DFT results

[r2SCAN] WC-type ZrS: formation energy = -1.9 eV per atom
[r2SCAN] LuPd2Al (Fm-3m): formation energy = -0.9 eV per atom
[r2SCAN] tetragonal Cs2 Na1 S1 (P4/nmm, No. 129): formation energy = -0.9 eV per atom
[r2SCAN+D4] GeI2 (P63/mmc): formation energy = -0.2 eV per atom; vs expt.: GeI2 (P-3m1): formation enthalpy -88.002 kJ/mol (298 K)
[r2SCAN] orthorhombic Al1 Au2 (Pnma, No. 62): formation energy = -0.3 eV per atom; vs expt.: Al1 Au2 (γ): formation enthalpy -104.7 kJ/mol, or -0.3617 eV/atom
[r2SCAN+rVV10] orthorhombic O3 Pb1 Sr2 (Imm2, No. 44): formation energy = -2.4 eV per atom
[r2SCAN+rVV10] orthorhombic As1 Ir1 Se1 (Pmn2₁, No. 31): formation energy = -0.6 eV per atom
[optB86b-vdW] orthorhombic F6 I2 W1 (Cmmm, No. 65): formation energy = -2.1 eV per atom